crystal & space group & case & experimental value & theory & result \\
\hline
silicon(IV) selenide & #122 & +3.6% biaxial strain in the (001) plane & unstrained SiSe2 (phase not stated): band gap = 2.4 eV & WC & computed bandgap 2.34 eV \\
HfN$_2$Sr & #129 & - & - & ωB97X & computed E$_g$ (direct) 7.298 eV \\